Simulation summary

- clean C54-TiSi2(001) slab, surface Ti atom (bonded to H and 8 Si, and to C of the adsorbate; level with the adsorbate-free surface's top heavy atom) beside reacted Pt(MeCp)Me3 (split into C3H9Pt (on Si and Ti) and C6H7 (on Ti)), coverage 0.64 × 10¹⁴ cm⁻²: PBEsol ΔSCF on r2SCAN+rVV10 geometries (remark: its lab check passed, but had no case like this; the thin slab distorts; the surface is metastable, as it has a lower form; other products may be lower) Ti 2p3/2 relative binding energy (substrate line set to zero) 0.69 eV
- bare TiN(100), surface Ti atom (bonded to 5 N, and to O of the adsorbate; level with the adsorbate-free surface's top heavy atom; one of 2 alike) beside reacted EtCOOH (split into C3H5O2 (on Ti) and H (on Ti)), coverage 0.86 per nm²: PBEsol ΔSCF on r2SCAN+rVV10 geometries (remark: its lab check passed, but had no case like this; other products may be lower) Ti 2p3/2 relative binding energy (substrate line set to zero) 0.33 eV